Calculated properties

We ran v2-sregTM on Cr3CP (space group #63) (spins alternating (100) planes) and found that its density of electronic states g(E) within roughly 0.4 eV on either side of the Fermi level is 0.883 states/eV per atom and its largest local magnetic moment (spin contribution) is 1.161 μB.
When LaNi3PtGa6 (space group Amm2) is calculated with r2SCAN, the density of electronic states g(E) within roughly 0.4 eV on either side of the Fermi level is 0.390 states/eV per atom.
We ran r2SCAN on Hf2TiCrN4 (space group #74) and found that its density of electronic states g(E) within roughly 0.4 eV on either side of the Fermi level is 0.418 states/eV per atom, its spin polarization near the Fermi level is 4.70 % and its largest local magnetic moment (spin contribution) is 2.416 μB.
We ran TASK on C2H3HgClN (space group #11) and found that its density of electronic states g(E) within roughly 0.4 eV on either side of the Fermi level is 0.066 states/eV per atom.
We ran SG4 on Zr3RuZn2 (space group #139) (I4/mmm order with 56% unlike pairs) and found that its density of electronic states g(E) within roughly 0.4 eV on either side of the Fermi level is 0.548 states/eV per atom.
We ran PBEsol on Rh4Ni3PtGe4 (space group #215) (at 9 GPa) and found that its density of electronic states g(E) within roughly 0.4 eV on either side of the Fermi level is 0.430 states/eV per atom.
We ran LDA on Sr4Au6AlGa (space group #42) and found that its density of electronic states g(E) within roughly 0.4 eV on either side of the Fermi level is 0.520 states/eV per atom.
When Ca2Nb2SnGe (space group Cmcm) is calculated with r2SCAN, the density of electronic states g(E) within roughly 0.4 eV on either side of the Fermi level is 0.610 states/eV per atom.
When TaNb2MoS8 (space group #187) (+1.5% uniaxial strain along [1-100]) is calculated with MS-B86bl, the density of electronic states g(E) within roughly 0.4 eV on either side of the Fermi level is 0.514 states/eV per atom.
When TaSeS (space group #164) (on the lattice of ZrSeS) is calculated with rev-vdW-DF2, the density of electronic states g(E) within roughly 0.4 eV on either side of the Fermi level is 0.698 states/eV per atom.
We ran PBEsol on Rb2CoF4 (space group I4/mmm) (no spin) and found that its density of electronic states g(E) within roughly 0.4 eV on either side of the Fermi level is 0.593 states/eV per atom and its ΔE vs. the FM-initialized calculation is 650.7 meV per Co atom.
When Sc3CoGaAl2SnGe (space group Ima2) is calculated with PBEsol, the density of electronic states g(E) within roughly 0.4 eV on either side of the Fermi level is 0.398 states/eV per atom.